DFT results

1. ordered DyTa0.5Nb0.5O4 (P2): PBEsol mean distance from Nb to its 6 nearest neighbours 2.019 Å